{"compound": "RbAlO2", "space_group": "Fd-3m", "system": "+2.4% biaxial strain in the (001) plane, other dimensions held", "method": "HSE06@PBE", "calculated VBM–CBM gap [eV]": 4.8}